Simulation summary

| Crystal | Space group | Method | Energy relative to the anatase structure [meV/atom] |
|---|---|---|---|
| TiO2(B) | C2/m | Buckingham (force field) | 53.23 |